DFT results

rhombohedral NiCoRu2Si8 [No. 160] | PET-OMat-S (machine-learned potential) | bulk modulus: 156 GPa
cubic Rh3GdB [No. 221], under +1.5% shear between [110] and [001] | MACE-MPA-0 (machine-learned potential) | energy relative to the unstrained cell: 0.573 meV/atom | shear stress: 0.813 GPa
AsIn3O6 [R3] | SevenNet-0 (machine-learned potential) | shear modulus (Hill average): 24.11 GPa | Young's modulus (Hill average): 66.84 GPa | elastic constant C11: 169.8 GPa | elastic constant C12: 121.5 GPa | elastic constant C13: 62.28 GPa | elastic constant C33: 107.7 GPa
tetragonal PbAg2PAs [No. 99] | PBEsol | calculated band gap: 0.00 eV
monoclinic MoPtSe4 [No. 10] | r2SCAN | density of states within about 0.2 eV of the Fermi level: 0.552 states/eV per atom
cubic TiCo [No. 221] | optB86b-vdW | net moment: 0.36 μB/atom
NaSnSb [P4/nmm] | WC | energy of formation: -0.14 eV/atom
Al2PAs [R3m], -1% biaxial strain in the (0001) plane | GFN1-xTB (tight binding) | volume: 21.1 Å³/atom